Calculated properties

| crystal | case | theory | remark | vertical level above valence band of Ge (charge -1 to -2) [eV] | relaxation energy after the vertical transition (charge -1 to -2) [eV] | vertical level above valence band of Ge (charge -2 to -1) [eV] | relaxation energy after the vertical transition (charge -2 to -1) [eV] | mass-weighted displacement ΔQ between the charge states (-1/-2) [amu^½ Å] |
|---|---|---|---|---|---|---|---|---|
| V_Ge near the GeO₂/Ge(001) interface | 3.5 Å into the Ge from interface 1, at a site bonded to 4 Ge | hybrid DFT (HSE06) | one site in one model; a nearby site is lower; a lower state of another sort isn't counted; not converged with the cell's size; this method missed its lab check | 0.61 | 0.38 | 0.03 | 0.20 | 3.9 |